Calculated properties

## HfO2 (hafnium oxide) (Pca21, orthorhombic), pair made of O-site N and O-site N, charge +3, spin 1/2, on the O site with 3 Hf at a mean 2.10 Å and the O site with 4 Hf at a mean 2.18 Å, about C1 symmetry, nucleus: Hf with 5 O at 1.96 to 2.16 Å and 2 N at 2.24 to 2.40 Å, 2.4 Å from the atom with the most spin
PBEsol on HSE06 geometries results
remark: the electron may be partly the host's own
spin density integrated over the atom's Voronoi cell: 0.060 electrons